| Formula | System | Theory | Remark | Segregation energy from a substitutional site in bulk RuAl (negative if bound) [eV] |
|---|---|---|---|---|
| Si substituting for Ru at the Σ9 (221)[1-10] symmetric tilt grain boundary in CsCl-type RuAl | substituting on the most compressed Ru site, one solute atom per 0.80 nm² | r²SCAN | not checked against measurements; the solute relaxes over 1 Å off that site | -1.06 |